Calculated properties

[rev-vdW-DF2] reaction Ir(hfac)(CO)2(g) + 15/2 H2O2(g) → Ir(s) + 7 CO2(g) + 5 H2O(g) + 6 HF(g), hfac: hexafluoroacetylacetonate (remark: this method missed its lab check, putting depositions too far uphill): ZPE-uncorrected reaction energy (electronic energies only) = -26.09 eV, reaction Gibbs energy at 200 °C with all gaseous species at partial pressures of 1 bar = -32.67 eV, reaction Gibbs energy at 300 °C with all gaseous species at partial pressures of 1 bar = -33.95 eV, reaction Gibbs energy at 400 °C with all gaseous species at partial pressures of 1 bar = -35.23 eV
[HSE] ZnO (zinc monoxide), sulfur replacing oxygen (S_O), charge +1, spin 1/2, about C1 symmetry, nucleus: Zn with 3 O at 1.95 to 1.96 Å and 1 S at 2.27 Å, 2.27 Å from the atom with the most spin (remark: this charge is never the stable one; not fully relaxed; probably depends on the cell's size; sensitive to the k-mesh; the isotropic part lacks core polarization): ⁶⁷Zn isotropic hyperfine interaction A_iso = -10.6 MHz, axial hyperfine parameter b(⁶⁷Zn) (where A∥ = a + 2b) = -1.03 MHz
[HSE] a-SnO2 with interstitial H (remark: a learned potential made the glass; not checked against measurements; the RPA puts such levels lower in energy; some of its traps are shallow in r2SCAN, and may ionise in a larger cell): standard deviation over samples of the +1/-1 transition level, between each charge's most stable site = 0.13 eV
[r²SCAN] amorphous oxide of Ga and Zn in the atomic ratio 5:1, Ga atom (bonded to 4 O; 2.76 Å from the defect) at an O vacancy (charge +2; the missing O was bonded to 3 Ga; nearest metals Ga at 2.2 Å, Ga at 2.4 Å, Ga at 2.5 Å, Ga at 2.5 Å and Ga at 2.8 Å) (remark: such values missed their lab check; a learned potential made the glass; includes a lasting rearrangement of the glass): ⁷¹Ga quadrupolar coupling constant C_Q = 18.4 MHz, EFG asymmetry parameter η = 0.82
[HSE06 at r2SCAN's lattice] HfSiO4 (hafnium(IV) silicate) (I41/amd), silicon-aluminum pair (Si_Hf–Al_Si), charge -2, C1 symmetry, local vibrational mode: the 2nd highest of 2, mainly a stretch of O-Al, in a phonon gap (remark: its lab check passed, but had no case like this): harmonic vibrational frequency = 816 cm-1
[RPBE//rev-vdW-DF2] RuCl2(CO)3(ads) on RuAl(100) with Al termination and a precoverage of 14.9 Al/nm², 1.61 nm² cell (remark: the same calculation in rev-vdW-DF2 missed its lab check on clean surfaces; the surface itself rearranges; it may split as it lands; the layer is metastable): E_ads (negative if bound) = -1.64 eV
[r2SCAN+rVV10] AlN in the flat-layer P6_3/mmc-type hexagonal structure (planarity imposed), with Ga on 12.5% and Gd on 12.5% of cation sites, stress-free, one quasi-random Al36Ga6Gd6N48 cell (remark: not checked against measurements): cell parameter a = 3.389 Å, cell parameter c = 4.371 Å
[RPBE//rev-vdW-DF2] atomic H adsorbed on Al-terminated θ-CuAl2(001) precovered with 13.7 H per nm², 1.83 nm² cell (remark: the same calculation in rev-vdW-DF2 missed its lab check on clean surfaces; the surface itself rearranges; may include a further rebuilding of the surface): formation energy referenced to gas-phase H2 = 0.04 eV
[HSE] anatase titanium(IV) oxide, cobalt replacing titanium (Co_Ti), charge 0, spin 1/2, about C2v symmetry, nucleus: O with 1 Co at 1.88 Å and 2 Ti at 1.94 to 2.00 Å, 1.88 Å from the atom with the most spin, mean of 2 alike (remark: a lower, rearranged state exists): spin-up minus spin-down p occupation in the atom's PAW sphere = 0.006 electrons
[r²SCAN] Janus monolayer SnSiS2 of SnS type with Si–S in the top sublayer and Sn–S in the bottom sublayer, relaxed from a polar start (remark: not checked against measurements; another form is lower than the polar one): absolute VBM position (referenced to the vacuum above) = -5.859 eV, E_CBM − E_vac (top side) = -4.636 eV
[dielectric-dependent r2SCAN hybrid on r2SCAN geometries] GaAs (F-43m), C on Ga's site at the Ga core of the Lomer edge dislocation, Burgers vector 1/2⟨110⟩, line along ⟨110⟩, glide plane (001), core structure: 5/7 ring, one defect per 16.0 Å of line (remark: the same calculation in r2SCAN missed its lab check in Si; includes the potential of a charged line, which depends on the cell; the crystal between the cell's cores is strongly sheared): dislocation binding energy of the defect with charge +1, positive if attractive = 2.24 eV
[TASK] carbon substituting for oxygen together with added hydrogen near the amorphous Al2O3/amorphous InGaZnO4 interface, 6.3 Å into the amorphous InGaZnO4 from interface 2 (remark: one site in one model; one charge is only metastable; the passivant doesn't stay bonded at the defect; includes a wider rearrangement of the stack; an unsure charge correction; the same calculation in HSE06 missed its lab check): (+5/+4) charge transition level above the VBM of amorphous InGaZnO4 = 4.90 eV
[HSE06 on r2SCAN geometries] amorphous oxide of Ga and Zn in the atomic ratio 1:1, O atom (bonded to 2 Ga and 1 Zn; 2.93 Å from the defect) at interstitial H (charge -1; as H on metal; nearest metals Ga at 1.6 Å, Zn at 1.7 Å, Zn at 2.7 Å, Ga at 2.7 Å and Ga at 3.2 Å) (remark: such values missed their lab check; a learned potential made the glass; usually not the lowest form at this charge; includes a lasting rearrangement of the glass): C_Q (e²qQ/h) of ¹⁷O = 4.83 MHz
[HSE06 ΔSCF on r2SCAN geometries] a-InGaZnO4, O atom (neighbours Zn at 1.91 Å (which has 4 O), Ga at 1.93 Å (5 O), In at 2.06 Å (5 O); 3.18 Å from the defect) at an O vacancy with one H 2.3 Å away (charge -1; as H on metal; the missing O was bonded to 3 In and 1 Ga; the metals nearest to the vacant site are In at 1.9 Å, In at 1.9 Å, Ga at 2.1 Å, In at 2.6 Å and Ga at 3.6 Å) (remark: not checked against measurements; a learned potential made the glass; it may ionize in a larger cell; metals trap two of the electrons, and in HSE06 such forms are almost never as stable as charge +1; without the cell's charged background, about 0.2 eV higher per unit of positive charge): O 1s core-level binding energy shift relative to the O average in the defect-free film = -0.49 eV
[r²SCAN] In-Ga-Zn oxide (amorphous, 3:2:1 metal atomic ratio), O atom (neighbours In at 2.09 Å (which has 5 O), In at 2.09 Å (5 O), Zn at 2.17 Å (5 O), In at 2.39 Å (7 O)), defect-free, quenched sample 6 (remark: not checked against measurements; a learned potential made the glass): ΔEB(O 1s, initial state) with respect to the pristine-film O average = 0.33 eV
[PBEsol with a finer k-mesh on r2SCAN+rVV10 geometries] orthorhombic (Pca2_1) Hf0.5Zr0.5O2(001) ferroelectric capacitor with Hf-terminated HfN(111) electrodes at zero bias, 8 cation planes thick, ordered alloy, rock-salt HfN strained to fit the film, abrupt single-domain model, polarization counted from cubic fluorite (remark: the same calculation in HSE06 missed its lab check; the electrode is strained by up to 5.3%; the film became distorted at an interface): electron Schottky barrier height with polarization pointing toward the interface = 0.33 eV
[r2SCAN on r2SCAN+rVV10 geometries] bare Mo(110), surface Mo atom (bonded to 10 Mo, and to Al of the adsorbate; level with the adsorbate-free surface's top heavy atom; one of 2 alike) beside reacted AlMeCl2 (split into CH3Al (on Mo) and 2 × Cl (on Mo)), coverage 0.89 per nm² (remark: other products may be lower): ground-state Bader charge of Mo = -0.37 e, atoms-in-molecules (AIM) charge on Mo with the core vacancy present and its charge counted = -0.83 e, range of initial-state Mo 3d5/2 core-level shifts among like atoms (max − min) = 0.22 eV
[r2SCAN+rVV10] rock salt Al0.67Sc0.33N with Ca on 4.17% of the cation sites and Ti on 4.17% of the cation sites, stress-free, one quasi-random Al28Sc16Ti2Ca2N48 cell: effective CN of Ti = 5.7, mean bond length around Ti = 2.071 Å, effective CN of N = 5.7, mean bond length around N = 2.109 Å
[DD-RSH-CAM] alpha-diarsenic triselenide, manganese replacing arsenic (Mn_As), on the 4e site with 3 Se neighbours at a mean 2.42 Å (remark: this charge state isn't settled): r_min(Mn–Se), charge state q = +1 = 2.57 Å, magnitude of the Mn displacement from its lattice site for defect charge +1 = 0.56 Å, r_min(Mn–Se), charge state q = 0 = 2.54 Å, magnitude of the Mn displacement from its lattice site for defect charge 0 = 0.40 Å, r_min(Mn–Se), charge state q = -1 = 2.55 Å, magnitude of the Mn displacement from its lattice site for defect charge -1 = 0.32 Å
[ωB97M-V/C-PCM//B3LYP-D4] aqueous cleavage of the Ge-O bond of Ge(GeH3)2(OH)-OGeH3 (a cluster model of germanium's native oxide) by HF with H3O⁺, 3 further explicit waters, etchant at 1 mol/L, its parts already together, direct path with no adduct (remark: this method missed its lab check; the change with temperature is unreliable; a lower path may exist): base-10 logarithm of the per-bond Eyring rate in s⁻¹ at 80 °C and a pre-associated etchant concentration of 1 mol L⁻¹ = 8.0
[GGA-PBEsol] Ta (elemental tantalum) (Im-3m), gallium replacing tantalum at the 71-degree mixed (1/2)⟨111⟩ dislocation, Burgers vector 1/2⟨111⟩, line along ⟨111⟩, glide plane (110), one defect per 8.5 Å of line: nearest-neighbor distance of Ga in the bulk = 2.84 Å, Löwdin partial charge of Ga in bulk material = -0.78 e
[ωB97M-V/C-PCM//B3LYP-D4] Ge–Ge bond-breaking reaction of NH4⁺/HF2⁻ with GeH(OH)2-GeH3, a cluster model for germanium, in water, 3 further explicit waters, etchant at 1 mol/L, its parts already together, associative path (remark: this method missed its lab check): ΔGRC relative to isolated reactants (T = 25 °C) = 15.2 kJ/mol, Gibbs free energy of the first transition state (Ge-F bond formation) relative to the separated reactants at 25 °C = 42.8 kJ/mol, ΔG of the first intermediate (adduct) vs. separated reactants at 25 °C = 37.2 kJ/mol, free energy of the Ge–Ge cleavage transition state TS2 at 25 °C relative to the reactants at infinite separation = 127.2 kJ/mol, Gibbs free energy of the second intermediate (bond cleaved, new group on the central atom) relative to the separated reactants at 25 °C = 129.9 kJ/mol, ΔG(TS3, H transfer) vs. separated reactants at 25 °C = 122.8 kJ/mol
[HSE] near-interface C_Si–H complex in the SiO2/4H-SiC(11-20) system, 2.3 Å into the 4H-SiC from interface 1 (remark: one site in one model; shallow levels aren't counted; its depth differs with its charge): equilibrium charge state for EF = E_VBM of 4H-SiC = 1 e, equilibrium defect charge with EF aligned to the bottom of the conduction band of 4H-SiC = -1 e
[GGA-PBEsol] non-polar orthorhombic Hf0.5Zr0.5O2 (space group Pbcn) co-doped with 6.25 cat.% Sc and 3.12 cat.% W, stress-free, one quasi-random Zr15Hf14Sc2WO64 cell (remark: not checked against measurements): energy relative to the polar orthorhombic Pca2_1 phase = 70.8 meV per formula unit
[r²SCAN] ScAl (Pm-3m), Ru migration by the vacancy mechanism, on Al's site, paired with a vacancy of Al (remark: not checked against measurements): solute–vacancy binding energy (positive = attractive) = 0.12 eV
[r2SCAN+rVV10] clean C54-TiSi2(001), Si atom (in C3H9Si; bonded to 3 C, and to Si of the surface) of reacted SiMe3F (split into C3H9Si (on Si and Ti) and F (on Ti)), coverage 0.64 per nm² (remark: the thin slab distorts; the surface is metastable, as it has a lower form; other products may be lower): minimum bond distance r_min(Si–C) = 1.88 Å, maximum bond distance r_max(Si–C) = 1.90 Å, Si–Si bond distance to the substrate surface = 2.36 Å, height along the surface normal, measured from the adsorbate-free slab's topmost heavy atom = 2.4 Å
[binary-encounter-Bethe (BEB) theory on G0W0 levels//ωB97X-D3(BJ)] gaseous SbMe2(NEtMe), name: (ethylmethylamido)dimethylantimony (remark: this method missed its lab check): maximum total electron-impact ionization cross section = 23.2 Å²
[r2SCAN-D4/SMD//B3LYP-D4] SiF3-SiH3 + H2O2 + F⁻ in water, oxidation at the Si-Si bond (cluster model of silicon), 3 further explicit waters, etchant at 1 mol/L, its parts already together, multistep oxidation (remark: this method missed its lab check): ΔG‡ at 25 °C (maximum rise in G from the reactants or any prior minimum) = 34.5 kJ/mol, base-10 logarithm of the per-bond Eyring rate in s⁻¹ at 25 °C and a pre-associated etchant concentration of 1 mol L⁻¹ = 6.7
[r2SCAN+rVV10] SiH3Cl(ads) on bare monoclinic-phase ZrO2(-111), coverage 0.75 per nm², intact (remark: at best metastable, as a reacted form is lower in r2SCAN+rVV10): adsorbate net charge from Bader analysis = 0.10 e, vacuum energy level shift on adsorption = 0.36 eV
[rev-vdW-DF2//r2SCAN+rVV10] (110) ZnF2 surface, reaction Zn(CH3CN)* + 2 F* → Zn vacancy + ZnF2(CH3CN)(g) at a top Zn atom (originally bonded to 5 F), 1.65 nm² cell (remark: not checked against measurements): desorption energy (E_des) of the etch product = 3.70 eV
[r2SCAN on HSE06 geometries] GaP (gallium monophosphide), gold replacing gallium (Au_Ga), charge +1, spin 3/2, about Td symmetry, nucleus: Ga with 4 P at 2.36 Å, 7.7 Å from the atom with the most spin, mean of 12 alike (remark: the ground state is unsure): net spin within the atom's Voronoi cell = 0.005 electrons
[r2SCAN+rVV10] otherwise H-covered diamond(110), reaction C2H2(g) → C2H2* (addition to dangling bonds; one C atom bonds to the bare site) at a bare C atom, a neighbouring C bears H, 1.07 nm² cell (remark: its k-points omit Γ, so the gap may be too wide): E_HOMO − E_vac of the slab before the reaction step = -3.57 eV, lowest unoccupied energy level of the starting slab with respect to vacuum = -1.25 eV